- ordered In₀.₂₅Ga₀.₇₅Se (Cm): HSE06+D3 mean spacing of neighbouring layers 8.305 angstrom
- KGeF3, (100) film, about 14 Å thick (on the ordered crystal's own axes): r2SCAN CBM depth below vacuum 1.4 eV
- Fe₃Co₅ (I4/mmm): PBEsol (remark: doubtful: the cell and its end members may not have kept one structure) enthalpy of mixing ΔH_mix with respect to pure Fm-3m iron and Fm-3m cobalt 12.27 meV atom⁻¹
- Zr₂Pt₂GaBi (I-42d), Ge dopant on a Ga site (GeGa), 1 out of 4: HSE06 computed widest band gap in the vicinity of the Fermi level 1.200 eV, computed gap between the highest occupied and lowest unoccupied levels 0.000 eV
- Y₇ScO₁₂ (Pm): r2SCAN (remark: doubtful) orientationally averaged effective hole mass (harmonic average) 1.496 m0
- ScTiCu₄Al₂ (Fddd): LDA DOS near E_F (about ±0.4 eV) 0.336 states/eV per atom
- Hf₆ZrCN₆ (R3m), neutral N monovacancy (VN) (site 6 of 6), 42 atoms/cell: PBEsol DOS near E_F (about ±0.4 eV) 0.282 states/eV per atom
- Rb₂NaMgF₆ (I4/mmm), Cs dopant on a Rb site (CsRb), 1 out of 6: r2SCAN DOS near E_F (about ±0.4 eV) 1.425 states/eV per atom
- MgTiN₂ (R-3m), (10-10) surface, 3.5 Å slab: PBEsol CBM depth below vacuum 3.2 eV
- SrIrSi (P4/nmm), (100) surface, 8.2 Å film: PBEsol DOS near E_F (about ±0.2 eV) 0.560 states/eV per atom
- Nb₆O (C2/m), neutral Nb monovacancy (VNb) (site 1 of 2), 28-atom cell, Nb-rich growth conditions: PBEsol formation enthalpy 3.2 eV
- HfZr₂Ru₃Ge₂Si (Amm2): MVS DOS near E_F (about ±0.4 eV) 0.431 states/eV per atom